First-principles data

We ran PBEsol on Fe2CoNi2 [R-3m] (+1.5% biaxial strain in the (0001) plane) and found that its lattice constant a is 2.499 Å, its c lattice constant is 30.37 Å, its crystal density is 8.736 g/cc, its avg. NN distance r_NN is 2.466 Å, its minimum distance from Fe to its nearest neighbors is 2.474 Å and its longest Fe–X distance (X = first-shell neighbor) is 2.563 Å.
When O5 V1 W1 [I4mm] (under an applied pressure of 3 GPa) is calculated with PBEsol, the lattice constant a is 5.075 Å, the c lattice constant is 8.779 Å, the crystal density is 4.625 g/cc, the avg. NN distance r_NN is 1.800 Å, the minimum distance from V to its nearest neighbors is 1.767 Å and the longest V–X distance (X = first-shell neighbor) is 1.814 Å.
We ran r2SCAN on Mg1 Pb4 S3 Se2 [Cm] and found that its lattice constant a is 13.90 Å, its b-axis lattice constant is 4.167 Å, its c lattice constant is 10.40 Å, its crystal density is 7.034 g/cc, its avg. NN distance r_NN is 2.796 Å and its β (conventional cell) is 119.7 degrees.
We ran PBEsol on ordered AlAs0.5Sb0.5 [P-4m2] ([110] axis strained uniaxially by +2%) and found that its lattice constant a is 4.213 Å, its c lattice constant is 5.879 Å, its crystal density is 3.990 g/cc, its avg. NN distance r_NN is 2.539 Å, its minimum distance from Sb to its nearest neighbors is 2.633 Å and its longest Sb–X distance (X = first-shell neighbor) is 2.633 Å.